Simulation summary

According to transition-state theory on rev-vdW-DF2//r2SCAN+rVV10 (no better than guessing on published processes), the initial uptake of tricarbonyl(1,3-cyclohexadiene)ruthenium with no inhibitor on bare Mo(110) versus amorphous SiO2 with 4.1 OH per nm² (precursor at 10 Pa) (remark: this method missed its lab check on sticking probabilities; first steps on ideal surfaces, not a film's selectivity; one patch of a glass that a learned potential made; the limits are for a further step that takes 1 s or no time; the slab has a lower form; this approach missed its lab check on selectivity; uptake on Mo(110) may be too high; uptake on SiO2 may be too low) has a lower estimate of log10 of the relative uptake rate, Mo(110) vs. SiO2, at T = 150 °C of 5.1, a lower estimate of log10 of the relative uptake rate, Mo(110) vs. SiO2, at T = 250 °C of 5.2, a lower estimate of log10 of the relative uptake rate, Mo(110) vs. SiO2, at T = 350 °C of 5.3, an upper limit of the log10 uptake-rate ratio Mo(110)/SiO2 at 150 °C of 14.5, an upper limit of the log10 uptake-rate ratio Mo(110)/SiO2 at 250 °C of 14.6 and an upper limit of the log10 uptake-rate ratio Mo(110)/SiO2 at 350 °C of 12.9.